| compound | symmetry | case | functional | calculated direct gap Eg,dir [eV] |
|---|---|---|---|---|
| Cs₂Te₅ | C2/m | with the lattice vectors of Rb₂Te₅ | HSE | 1.262 |
| Ga3PAs2 | Imm2 | - | HISS | 2.212 |
| In₃Al₂P₃As₂ | Imm2 | with the lattice vectors of In₃Ga₂P₃As₂ | HSE | 1.789 |
| RbGaO₂ | I4̄2d | - | GW (G₀W₀@HSE06) | 5.992 |